Ta2W4CN5 (space group Cm); r2SCAN meta-GGA; ΔHf -0.54 eV/atom
Cu2WS2Se2 (space group Fmm2), sheet, 1 layer; rSCAN (remark: doubtful: it includes the strain energy of another functional's geometry); ΔHf -0.46 eV/atom
RbKBa3Sr3 (space group Pm); r2SCAN meta-GGA; ΔHf 0.12 eV/atom
ScNbSi2 (space group Pmn2_1); PET-OMat-S (machine-learned potential); ΔHf -0.71 eV/atom
molybdomenite (lead(II) selenite); DFT-LDA (remark: doubtful: it includes the strain energy of another functional's geometry); ΔHf -1.23 eV/atom [measured: formation enthalpy -537.6 kJ/mol (monoclinic, 298 K)]
GaAl5PSb2As3 (space group Pm); DFT (PBE); ΔHf -0.35 eV/atom
ordered GaTe0.5Se0.5 (space group P6_3mc); PBE+D3(BJ); ΔHf -0.41 eV/atom
HfNbSe4 (space group P2/m); PET-OMAD-S (machine-learned potential) (remark: doubtful: it includes the strain energy of another functional's geometry); ΔHf -1.06 eV/atom
Ag2Cu3Al5 (space group C2/m); DFT (PBE); ΔHf -0.12 eV/atom
MgHg2Te3 (space group I-4m2); r2SCAN+rVV10 (remark: doubtful: it includes the strain energy of another functional's geometry); ΔHf -0.44 eV/atom
Sc2ZnAl (space group Fm-3m); DFT (PBEsol); ΔHf -0.43 eV/atom
CaHgAs (space group P-62m); PET-OMAD-S (machine-learned potential); ΔHf -0.67 eV/atom